Computed values

At the Slack's formula on r2SCAN's elastic constants level, ZnBe2O3 in Cmc21 shows a Slack-model lattice thermal conductivity κ_L at 300 K of 19.8 W/(m·K).
According to DFT-r2SCAN, V4Lu3PbO16 in No. 121 has an atomic volume of 13 Å³ per atom.